compound, method, remark, W_sep [J m-2]
Co2AlSi2(01-11)/NaBr(100) interface, r2SCAN+rVV10, this method failed a lab check: work of separation, 0.298